ωB97M-V//ωB97X-D3(BJ) predicts that the gas-phase dissociation NiF(dmap)⁺ → Ni(dmap)⁺ + F (dmap: 1-dimethylamino-2-propoxo) (remark: not checked against measurements) has a 0 K dissociation energy of 3.25 eV.